Calculated properties

We ran r²SCAN on r²SCAN+rVV10 geometries on an F atom (bonded to Si; accepting an H bond from O) of intact adsorbed SiF2 on amorphous HfO₂ surface at a coverage of 6.7 OH per nm² (adsorption density 0.84 nm⁻²) (remark: one small patch, and a learned potential made the glass) and found that its Bader charge of F (ground state) is -0.87 e, its Bader charge of F (with the core hole, counting its charge) is -0.05 e and its adsorbate's gain of Bader electrons with the core hole (which overstates the charge transfer) is 0.11. When an O atom (neighbours Ga at 1.83 Å (which has 4 O), Ga at 1.93 Å (4 O), Ga at 1.97 Å (4 O); 2.11 Å from the defect) at an O vacancy (charge +2; the missing O was bonded to 2 Ga and 1 Zn; nearest metals Ga at 1.8 Å, Zn at 2.5 Å, Ga at 2.6 Å, Ga at 2.7 Å and Ga at 3.4 Å) in amorphous Ga-Zn-O with Ga:Zn = 1:1 is calculated with r²SCAN ΔSCF (remark: not checked against measurements; a learned potential made the glass; includes a lasting rearrangement of the glass; without the cell's charged background, about 0.2 eV higher per unit of positive charge), the core-level O 1s binding-energy shift (relative to its element's mean in the defect-free film) is 1.24 eV.